Simulation summary

r²SCAN+U+rVV10 run on CsSrCrCl6 [P312, No. 149] finished: modulus of the strontium nuclear quadrupole coupling e²Qq/h = 34.8 MHz, highest NQR transition frequency for Sr = 5.80 MHz, chromium electric field gradient (V_zz) = -0.196 ×10²¹ V/m², η_Q(Cr) = 0.00, modulus of the chromium nuclear quadrupole coupling e²Qq/h = 0.711 MHz, highest NQR transition frequency for Cr = 0.355 MHz
r²SCAN+rVV10 run on BaPb2Sn3Se6 [C2/m, No. 12] finished: average Bader volume of Ba = 27.0 Å3, average Bader volume of Pb = 26.3 Å3, average Bader volume of Sn = 24.7 Å3, average Bader volume of Se = 33.1 Å3